Simulation summary

La2Zn2Al3 [Cmcm] by PBEsol → ΔHf -0.38 eV per atom
ordered La2Br2.5Cl0.5 [C2/m] by PBEsol → ΔHf -1.83 eV per atom
TaCoNi [I4mm] by LDA (remark: doubtful: it includes the strain energy of another functional's geometry) → ΔHf -0.25 eV per atom
Zr2RhAu6 [C2/m] by r2SCAN → ΔHf -0.49 eV per atom
Ba2AuCu [R3m] by OFR2 (remark: doubtful: it includes the strain energy of another functional's geometry) → ΔHf -0.38 eV per atom
InSbGeTe4 [R3m] by r2SCAN (remark: doubtful: it includes the strain energy of another functional's geometry) → ΔHf -0.19 eV per atom
PdCuZnAl [P4mm] by HSE06 (remark: doubtful: it includes the strain energy of another functional's geometry) → ΔHf -0.55 eV per atom
Co3Se4 [C2/m] by PET-OMat-S (machine-learned potential) → ΔHf -0.27 eV per atom [lab value: Co0.75Se (alloy): formation enthalpy = -54.5 kJ/mol (298.15 K, recalculated from high-temperature measurements)]